crystal, case, theory, remark, "Ge 3d5/2 core-level binding energy (CLBE, from the surface's pre-adsorption vacuum level, aligned to one measured peak) [eV]", Ge 3d5/2 binding energy shift relative to the substrate peak [eV]
bare Ge(100) slab with p(2×2) dimer buckling, "surface Ge atom (bonded to 3 Ge, and to C of the adsorbate; 0.4 Å below the adsorbate-free surface's top heavy atom; one of 2 alike) beside the adsorbed product of the step InMe2* → InMe* + Me* (earlier: InMe3 dissociates at its bond to Me), areal coverage of 0.78 per square nanometer", PBEsol ΔSCF on r2SCAN+rVV10 geometries, "its lab check passed, but had no case like this; a 3p hole stands in for the 3d one; the product may have lower forms", 33.80, -0.02